{"formula": "gas-phase protolysis Pt(acac)2 + HN(CH3)2 → Pt(N(CH3)2)(acac) + Hacac", "case": "Hacac: acetylacetone (enol), acac: acetylacetonate", "xc": "ωB97X-D3(BJ)", "activation entropy at 298 K and 1 bar (from separated reactants, singlet path) [J/(mol K)]": -158.7, "zero-point contribution to the activation enthalpy (from separated reactants, singlet path) [kJ/mol]": -4.3}
{"formula": "the gas-phase abstraction Ru(CH2CHCHCH2)(PhEt) + NH2 → Ru(cyclo[C(CHCH3)CHCHCHCHCH])(CH2CHCHCH2) + NH3", "case": "PhEt: ethylbenzene", "xc": "ωB97X-D3(BJ)", "activation entropy at 298 K and 1 bar (from separated reactants, doublet path) [J/(mol K)]": -148.6, "zero-point contribution to the activation enthalpy (from separated reactants, doublet path) [kJ/mol]": -2.2}
{"formula": "gas-phase formation of RuO(SiHCl2)F3 and HF from RuOF4 and SiH2Cl2 by silylation", "xc": "ωB97X-D3(BJ)", "activation entropy at 298 K and 1 bar (from separated reactants, singlet path) [J/(mol K)]": -164.0, "zero-point contribution to the activation enthalpy (from separated reactants, singlet path) [kJ/mol]": -5.2}
{"formula": "gas-phase addition Mo((CH3)3CN)2Cl2 + N2H4 → Mo((CH3)3CNH)((CH3)3CN)(NH2NH)Cl2", "xc": "ωB97X-D3(BJ) (ωB97X-V for some structures)", "activation entropy at 298 K and 1 bar (from separated reactants, singlet path) [J/(mol K)]": -193.4, "zero-point contribution to the activation enthalpy (from separated reactants, singlet path) [kJ/mol]": -6.7}
{"formula": "the gas-phase ligand exchange Sn(CH3)4 + GeH4 → SnH(CH3)3 + GeH3CH3", "xc": "ωB97X-D3(BJ)", "activation entropy at 298 K and 1 bar (from separated reactants, singlet path) [J/(mol K)]": -138.7, "zero-point contribution to the activation enthalpy (from separated reactants, singlet path) [kJ/mol]": 3.5}
{"formula": "gas-phase protolysis NiCp2 + CH3C(O)OH → Ni(CH3C(O)O)Cp + CpH", "xc": "ωB97X-D3(BJ)", "activation entropy at 298 K and 1 bar (from separated reactants, triplet path) [J/(mol K)]": -142.9, "zero-point contribution to the activation enthalpy (from separated reactants, triplet path) [kJ/mol]": -12.5}
{"formula": "the gas-phase abstraction Cu(Me-amd) + H → Cu(CH3NC(CH3)NCH2) + H2", "case": "Me-amd: N,N'-dimethylacetamidinate", "xc": "ωB97X-D3(BJ)", "activation entropy at 298 K and 1 bar (from separated reactants, doublet path) [J/(mol K)]": -116.0, "zero-point contribution to the activation enthalpy (from separated reactants, doublet path) [kJ/mol]": 2.1}
{"formula": "the gas-phase ligand exchange NbH3Cp2 + Zn(C2H5)2 → NbH2(C2H5)Cp2 + ZnH(C2H5)", "xc": "ωB97X-D3(BJ)", "activation entropy at 298 K and 1 bar (from separated reactants, singlet path) [J/(mol K)]": -176.9, "zero-point contribution to the activation enthalpy (from separated reactants, singlet path) [kJ/mol]": 2.5}